Computed values

Calculations on Ta5NbAs2P4 [P1] with LDA (remark: doubtful: it includes the strain energy of another functional's geometry) yield a ΔH<sub>mix</sub> relative to Nb<sub>3</sub>AsP<sub>2</sub> (Fdd2) and Ta<sub>3</sub>AsP<sub>2</sub> (Fdd2) of -0.148 meV atom⁻¹.